Computed values

According to rev-vdW-DF2, In3B5N8 (space group Pmm2, No. 25) has an energy of formation of -0.21 eV/atom.
According to PET-OMAD-S (machine-learned potential), NaBiS2 (space group P-6m2, No. 187) has an energy of formation of -0.44 eV/atom.
At the SevenNet-l3i5 (machine-learned potential) level, CaLaPd4As4 (space group C2/m, No. 12) shows an energy of formation of -0.84 eV/atom.
At the rev-vdW-DF2 level, MgCdSnO3 (space group P4mm) shows an energy of formation of -1.53 eV/atom.
According to AM05, In3PSb2 (space group P3m1, No. 156) (remark: doubtful: it includes the strain energy of another functional's geometry) has an energy of formation of -0.10 eV/atom.
At the DFT (r2SCAN) level, TiTaC2 (space group P4/mmm, No. 123) shows an energy of formation of -0.96 eV/atom.
According to rev-vdW-DF2, HS (space group Fm-3m, No. 225) has an energy of formation of 1.01 eV/atom.
At the rSCAN level, RuRhAl2 (space group P2/m, No. 10) (ordered P2/m structure) (remark: doubtful: it includes the strain energy of another functional's geometry) shows an energy of formation of -0.96 eV/atom.
According to SevenNet-l3i5 (machine-learned potential), TiBr2 (space group Fm-3m, No. 225) has an energy of formation of -0.73 eV/atom. When TiBr2 (P-3m1) is measured, the formation enthalpy is -402 kJ/mol (298.15 K).
At the revTPSS level, ZrWTi2N4 (space group P-3m1) (remark: doubtful: it includes the strain energy of another functional's geometry) shows an energy of formation of -1.16 eV/atom.
At the DFT-PBE level, Mo6FeCo6 (space group R-3m, No. 166) shows an energy of formation of -0.04 eV/atom.
At the DFT-PBEsol level, Li3PS4 (space group Pmn2_1, No. 31) shows an energy of formation of -0.96 eV/atom.
At the DFT (r2SCAN) level, TiWCB (space group R3m, No. 160) shows an energy of formation of -0.52 eV/atom.
At the DFT (LDA) level, TiIrSi2 (space group P4/mmm, No. 123) shows an energy of formation of -0.61 eV/atom.
At the DFT-PBEsol level, Ni2AlO4 (space group Fd-3m, No. 227) shows an energy of formation of -1.52 eV/atom.
According to DFT (LDA), Zr3HfO8 (space group Amm2, No. 38) (remark: doubtful: it includes the strain energy of another functional's geometry) has an energy of formation of -3.86 eV/atom.